First-principles data

optPBE-vdW gives monoclinic La<sub>2</sub>OsRu<sub>2</sub>Ni (space group C2/m, #12) a density of electronic states g(E) within roughly 0.2 eV on either side of the Fermi level of 0.710 states/eV per atom.
GGA-PBEsol gives cubic ErZrCo<sub>2</sub> (space group Fm-3m, #225) a highest spin moment of any atom of 2.604 Bohr magnetons.